First-principles data

With r²SCAN, we obtain for Ni2AgSn4 (space group C2/m) a density of states within about 0.4 eV of the Fermi level of 0.359 states/eV per atom.
With rev-vdW-DF2, we obtain for Bi substituting for Te in KTeOF3 (space group P21) (1 in 4) a calculated widest gap near the Fermi level of 3.624 eV and a calculated gap between filled and empty levels of 0.569 eV.
Calculations on bcc Fe (space group Im-3m, No. 229) with LDA yield an orbital moment of the most magnetic element of 0.044 μB.
With r2SCAN+D3(BJ), we obtain for Ta2O5 (space group Cmmm) a calculated widest gap near the Fermi level of 2.706 eV and a calculated gap between filled and empty levels of 2.706 eV. When Ta2O5 (phase not stated) is measured, the band gap is 4.2 eV (300 K).
With r²SCAN, we obtain for a substitutional Pb impurity at the Al site in rhombohedral Mo3Co3Al2 (space group R32, No. 155) (1/8 substitution) a lattice constant a of 7.004 Å, a lattice constant c of 7.633 Å, a mean distance from the doped site to its 13 nearest neighbours of 2.854 Å and a change in volume per atom of 2.105 %.
Calculations on a neutral native Mg interstitial in orthorhombic MgSc2In (space group Pmmm, No. 47) (32 atoms per supercell) with r²SCAN yield a density of states within about 0.4 eV of the Fermi level of 0.789 states/eV per atom.
With HSE12, we obtain for ZrNbAlC (space group P-3m1) a density of states within about 0.4 eV of the Fermi level of 0.263 states/eV per atom.
With r2SCAN+SOC, we obtain for a (110)-oriented surface of tetragonal Ta2MoPd (space group P4/mmm, No. 123) (thickness t = 9.1 Å) a work function of 4.59 eV.
With r²SCAN, we obtain for monoclinic Fe2CoPt5Ni2 (space group P2/m, No. 10) a density of states within about 0.4 eV of the Fermi level of 0.736 states/eV per atom, a spin polarisation near the Fermi level of -59.11 % and a largest spin moment on one atom of 3.360 μB.
Calculations on a substitutional As impurity at the Se site (site 1 of 5) in a sheet of ordered GaTe0.375Se0.625 (doped with 6.67% arsenic) with HISS (remark: doubtful) yield an electron affinity of 5.08 eV.
Calculations on a substitutional Mn impurity at the Cu site (next to 1 Al and 7 Zn) in monoclinic Cu6Zn5Al (space group C2/m, No. 12) (1/18 substitution) with r²SCAN yield a density of states within about 0.4 eV of the Fermi level of 0.228 states/eV per atom, a spin polarisation near the Fermi level of -3.95 %, a net spin moment of the cell of 4.021 μB and a largest spin moment on one atom of 3.874 μB.
With LDA, we obtain for tetragonal U3Si a density of states within about 0.4 eV of the Fermi level of 2.293 states/eV per atom.